Calculated properties

[phonons alone in r2SCAN, at 300 K] CdHfMgB3 (P-3m1): electron MFP at 300 K from r²SCAN = 19.4 nm